Calculated properties

Task: estimate the PBE+D3(BJ) result for a neutral P vacancy (site 2 of 4) in Ga3AlP4 (P3m1) (32-atom cell, from the pure elements) (remark: doubtful: it includes the strain energy of another functional's geometry).
Answer: E_f 3.4 eV

Task: estimate the DFT (LDA) result for the H(i) (q = 0) defect in NaH (I4/mmm) (H-rich chemical potentials, 32 atoms per supercell, biaxial ε∥ = +1% in (001)) (remark: doubtful: it includes the strain energy of another functional's geometry).
Answer: E_f 1.4 eV

Task: estimate the DFT (r2SCAN) result for the V(O) (q = 0) defect (site 3 of 5) in NbTaK2O6 (Amm2) (30-atom supercell, elemental reference states).
Answer: E_f 6.2 eV

Q: What does PBE+D3 give for a neutral S-on-Zn antisite (site 5 of 6) in Zn2SSe (P3m1) (36-atom cell, from the pure elements) (remark: doubtful: it includes the strain energy of another functional's geometry)?
A: The E_f is 3.8 eV.

Q: What does MACE-MPA-0 (machine-learned potential) give for the O(i) (q = 0) defect in Sc2GaLaO6 (R3) (40-atom supercell, elemental reference states)?
A: The E_f is 0.9 eV.

Task: estimate the DFT (PBEsol) result for the Ge(Si) (q = 0) defect (site 3 of 3) in Ti3NbSi3Ge (Pm) (32-atom supercell, elemental reference states).
Answer: E_f 0.3 eV

Q: What does DFT (PBE) give for a neutral N vacancy in Ti3CN2 (P-3m1) (24-atom cell, from the pure elements)?
A: The E_f is 2.5 eV.

Q: What does SevenNet-l3i5+D3(BJ) (machine-learned potential) give for the V(P) (q = 0) defect in B6P (R-3m) (P-rich limit, 28-atom supercell)?
A: The E_f is 6.3 eV.

Q: What does DFT (r2SCAN) give for the V(Hf) (q = 0) defect in NbTiHfN3 (Imm2) (30-atom supercell, elemental reference states) (remark: doubtful: it includes the strain energy of another functional's geometry)?
A: The E_f is 1.9 eV.

Q: What does DFT (PBEsol) give for the V(Ti) (q = 0) defect (next to 12 Co, 2 Ti and 2 W) in Co8WNbTi2 (Pmm2) (24-atom supercell, elemental reference states)?
A: The E_f is 3.4 eV.

Task: estimate the DFT (PBE) result for the V(O) (q = 0) defect (site 4 of 8) in SiO2 (P1) (O-rich limit, 24-atom supercell) (remark: doubtful).
Answer: E_f 5.5 eV

Q: What does DFT (r2SCAN) give for the Vac(C) (q = 0) defect in 211 MAX phase AlV2C (32-atom supercell, elemental reference states)?
A: The E_f is 2.6 eV.

Task: estimate the optB88-vdW result for the V(Au) (q = 0) defect (next to 4 Ag and 8 Au) in Au5Ag3 (I4/mmm) (Au-rich limit, 32-atom supercell) (remark: doubtful: it includes the strain energy of another functional's geometry).
Answer: E_f 0.7 eV

Task: estimate the MS2 result for a neutral Co interstitial in Ru3CoAl6 (P3m1) (30-atom cell, from the pure elements) (remark: doubtful: it includes the strain energy of another functional's geometry).
Answer: E_f -2.1 eV

Q: What does DFT (PBE) give for a neutral O vacancy (site 2 of 2) in ScRuFe2O6 (R3) (40-atom cell, from the pure elements) (remark: doubtful)?
A: The E_f is 3.8 eV.

Task: estimate the DFT (PBE) result for the V(B) (q = 0) defect (next to 4 N) in B3N2P (P3m1) (24-atom supercell, elemental reference states) (remark: doubtful: it includes the strain energy of another functional's geometry).
Answer: E_f 2.9 eV

Task: estimate the DFT (r2SCAN) result for the Pb(Se) (q = 0) defect in rock-salt PbSe (Pb-rich limit, 32-atom supercell).
Answer: E_f 1.5 eV

Task: estimate the DFT (r2SCAN) result for the As(i) (q = 0) defect in AlGaPAs (P3m1) (36-atom supercell, elemental reference states).
Answer: E_f 3.3 eV

Q: What does MACE-MPA-0 (machine-learned potential) give for the O(i) (q = 0) defect in AlLaO3 (Imma) (40-atom supercell, elemental reference states)?
A: The E_f is 2.3 eV.

Q: What does DFT (PBEsol) give for the V(Cs) (q = 0) defect in Os2CsO6 (I4_1/amd) (36-atom supercell, elemental reference states)?
A: The E_f is 3.6 eV.

Task: estimate the MS2 result for the Si(Ni) (q = 0) defect in Ni3CoSi8 (Pm-3m) (24-atom supercell, elemental reference states) (remark: doubtful: it includes the strain energy of another functional's geometry).
Answer: E_f 3.5 eV

Task: estimate the PET-OMat-S (machine-learned potential) result for the V(In) (q = 0) defect in Sn2AlInO6 (R3) (40-atom supercell, elemental reference states).
Answer: E_f 0.4 eV

Task: estimate the DFT (PBEsol) result for the V(Co) (q = 0) defect in B20 CoSi (P2_13) (Co-rich limit, 32-atom supercell).
Answer: E_f 1.6 eV

Q: What does DFT (r2SCAN) give for the V(Mo) (q = 0) defect in ordered W0.6Mo0.4Si2 (C2/m) (30-atom supercell, elemental reference states)?
A: The E_f is 3.9 eV.